First-principles data

Task: estimate the PBEsol result for Pd2P [Cmc21].
Answer: calculated electronic band gap 0.00 eV

Q: What does HSE06 give for Hf5ZrRu6 [Cmmm]?
A: The calculated electronic band gap is 0.00 eV.

Task: estimate the r²SCAN+D4 result for a CaAg₂Se₂(11-20) slab [P-3m1, #164] (thickness t = 8.6 Å).
Answer: calculated electronic band gap 1.23 eV

Q: What does r²SCAN+rVV10 give for the (11-20) surface of MgCuP [P63mc] (3.9 Å film)?
A: The calculated electronic band gap is 0.29 eV.